BeCu$_2$ZrS$_4$ (No. 42) by DFT-PBEsol -> theoretical band gap 1.20 eV
SrCa$_2$Cr$_3$Ni$_3$P$_6$ (No. 22), pressure: 9 GPa by DFT-PBEsol -> theoretical band gap 0.00 eV